initially bare monoclinic HfO2(-111), then modified (added HCl: 3.1 per nm²), recoil ejection of Cl from the surface, PKA: outermost Cl with 1 Cl–Hf bond to the surface, direction: outward normal, cell: 1.31 nm², temperature: 0 K / r2SCAN molecular dynamics (remark: not checked against measurements; the fragment may still share charge with the slab where its flight was stopped) / estimated outward kinetic energy Ek retained by the chlorine atom after ejection by a recoil of 6.016 eV 0.06 eV
chlorine-terminated Si0.5Ge0.5 (100) in the 2×1 reconstruction with singly capped dimer atoms, recoil ejection of Cl from the surface, PKA: outermost Cl with 1 Cl–Ge bond to the surface, direction: outward normal, cell: 1.22 nm², temperature: 0 K / r2SCAN molecular dynamics (remark: not checked against measurements) / estimated outward kinetic energy Ek retained by the chlorine atom after ejection by a recoil of 4.012 eV 0.10 eV / estimated outward kinetic energy Ek retained by the chlorine atom after ejection by a recoil of 5.276 eV 1.51 eV
clean TiN(100) surface after addition of 1.4 Cl/nm², recoil ejection of Cl from the surface, PKA: outermost Cl with 1 Cl–Ti bond to the surface, direction: outward normal, cell: 0.71 nm², temperature: 0 K / r2SCAN molecular dynamics (remark: not checked against measurements; the fragment may still share charge with the slab where its flight was stopped) / estimated outward kinetic energy Ek retained by the chlorine atom after ejection by a recoil of 4.477 eV 0.14 eV
(2×1)-reconstructed silicon (100) surface with one chlorine atom bonded to each dimer atom, recoil ejection of Cl from the surface, PKA: outermost Cl with 1 Cl–Si bond to the surface, direction: outward normal, cell: 1.18 nm², temperature: 0 K / r2SCAN molecular dynamics (remark: not checked against measurements) / estimated outward kinetic energy Ek retained by the chlorine atom after ejection by a recoil of 5.107 eV 0.16 eV / estimated outward kinetic energy Ek retained by the chlorine atom after ejection by a recoil of 5.99 eV 1.26 eV
α-quartz SiO2(0001) with 9.7 geminal silanols per nm², then modified (OH replaced by Cl: 0.7 per nm²), recoil ejection of Cl from the surface, kick along the outward normal to the Cl atom, which has 1 Cl-Si bond to the surface and is outermost, 1.44 nm² cell at 0 K / r2SCAN molecular dynamics (remark: not checked against measurements) / estimated outward kinetic energy Ek retained by the chlorine atom after ejection by a recoil of 6.31 eV 0.12 eV / estimated outward kinetic energy Ek retained by the chlorine atom after ejection by a recoil of 6.657 eV 0.41 eV / estimated outward kinetic energy Ek retained by the chlorine atom after ejection by a recoil of 7.39 eV 1.17 eV
β-Si3N4(0001) with 6.0 NH2 and 6.0 NH per nm², then modified (NH2 replaced by Cl: 0.7 per nm²), recoil ejection of Cl from the surface, kick along the outward normal to the Cl atom, which has 1 Cl-Si bond to the surface and lies 0.48 Å below the highest atom, 1.50 nm² cell at 0 K / r2SCAN molecular dynamics (remark: not checked against measurements; the fragment may still share charge with the slab where its flight was stopped) / estimated outward kinetic energy Ek retained by the chlorine atom after ejection by a recoil of 6.45 eV 0.26 eV
pristine W(110) after an uptake of 7.1 Cl atoms nm⁻², recoil ejection of Cl from the surface, PKA: outermost Cl with 3 Cl–W bonds to the surface, direction: outward normal, cell: 0.85 nm², temperature: 0 K / r2SCAN molecular dynamics (remark: not checked against measurements; the fragment may still share charge with the slab where its flight was stopped) / estimated outward kinetic energy Ek retained by the chlorine atom after ejection by a recoil of 4.3 eV 0.15 eV
pristine Cu(111) after an uptake of 1.5 Cl atoms nm⁻², recoil ejection of Cl from the surface, PKA: outermost Cl with 3 Cl–Cu bonds to the surface, direction: outward normal, cell: 0.66 nm², temperature: 0 K / r2SCAN molecular dynamics (remark: not checked against measurements) / estimated outward kinetic energy Ek retained by the chlorine atom after ejection by a recoil of 3.672 eV 0.10 eV / estimated outward kinetic energy Ek retained by the chlorine atom after ejection by a recoil of 5.158 eV 1.63 eV